| Crystal | Space group | Case | Functional | Remark | Result |
|---|---|---|---|---|---|
| HgUO4 | Cmmm | - | r2SCAN | - | formation energy from the elements -2.29 eV per atom |
| Mn2Fe3Ni9P7 | P-6 | - | r2SCAN | the magnetic order is undecided | total magnetic moment per atom 0.37 Bohr magnetons per atom |
| PbAu2Se2 | I41/amd | - | r²SCAN+rVV10 | - | total magnetic moment per atom 0.00 Bohr magnetons per atom |
| Ca2Ir5B4 | Fmmm | - | PBE | - | calculated electronic band gap 0.00 eV |
| Cs2CaI2Cl2 | I4/mmm | - | r2SCAN | - | volume 41.2 A^3/atom |
| Lu3BeSiAsS6 | P63 | - | r²SCANh | - | calculated electronic band gap 2.62 eV |
| Cs2LaAuCl6 | Fm-3m | - | r²SCAN+rVV10 | - | volume 32.4 A^3/atom |
| Mg(ClO4)2 (anhydrous magnesium perchlorate) | P-3 | - | HSE06 | - | calculated electronic band gap 8.05 eV |
| Fe4BN4 | I-4 | - | r2SCAN | - | total magnetic moment per atom 0.00 Bohr magnetons per atom |
| Fe2TiO5 (iron(III) titanate) | C2/c | - | PBE+U | - | largest atom-resolved magnetic moment 3.74 μB; saturation magnetisation μ_0M_s 0.00 T; ferromagnetic stabilization energy relative to the lowest competing magnetic order -188 meV per magnetic atom |
| Cs3Rb3SeS2 | P-62m | - | r²SCAN+rVV10 | - | total magnetic moment per atom 0.00 Bohr magnetons per atom |
| CaMnSn | P4/nmm | - | r2SCAN | - | G 34 GPa; E-modulus 83 GPa |
| LaBS3 | Pna21 | - | HSE06 | - | formation energy from the elements -1.49 eV per atom |
| delta-dinickel silicide | - | element: Ni | r²SCAN, with a core hole | - | site-averaged nickel 2p3/2 XPS binding energy calculated with a core hole 852.94 eV; largest Ni 2p3/2 core-level shift between any two sites 0.22 eV |
| Ca3Cu2O4Cl2 | I4/mmm | - | r2SCAN | - | ρ_calc 4.00 g cm⁻³; formation energy ΔEcp relative to the most competing phases -5 meV per atom; cohesive energy of the solid 4.77 eV per atom |
| TiVH | P4/nmm | - | r2SCAN | - | total magnetic moment per atom 0.00 Bohr magnetons per atom |
| MgMnO3 | R-3 | - | r2SCAN | - | ρ_calc 4.39 g cm⁻³; formation energy ΔEcp relative to the most competing phases -12 meV per atom; cohesive energy of the solid 5.15 eV per atom |
| LiSr6Lu17O32 | Pm | - | HSE06 | - | volume 13.7 A^3/atom |
| K2S2O7 (potassium pyrosulphate) | C2 | - | the Bethe-Salpeter equation (on r²SCAN's bands) | - | Bethe-Salpeter binding energy Eb of the first singlet exciton 2.070 eV; energy separation from S1 to the first bright excitonic state 1185 meV; splitting between the lowest singlet and the first non-dark singlet 460 meV; total oscillator strength f_tot of the first bright exciton 0.11 per nm³; f_osc (first bright exciton, optimal polarization) 0.3 per nm³; ΔEST 210.1 meV |
| Mn5RhIr2 | Cmmm | - | r2SCAN | - | largest atom-resolved magnetic moment 3.71 μB; saturation magnetisation μ_0M_s 0.45 T; magnitude of the spin polarisation of the Fermi-level density of states 2 %; ferromagnetic stabilization energy relative to the lowest competing magnetic order -200 meV per magnetic atom |
| Mo3Be | Cmcm | - | r2SCAN | - | bulk modulus 248 GPa |
| ScNb3O6 | R-3 | - | PBE | - | ρ_calc 5.04 g cm⁻³; formation energy ΔEcp relative to the most competing phases 10 meV per atom; cohesive energy of the solid 7.02 eV per atom; N(EF) 0.18 per eV per atom |
| GdZnAlGe2 | P3m1 | - | r2SCAN | - | G 46 GPa; E-modulus 116 GPa |
| MnBr2 (manganous bromide) | I-42d | - | r²SCAN+rVV10 | - | volume 30.2 A^3/atom |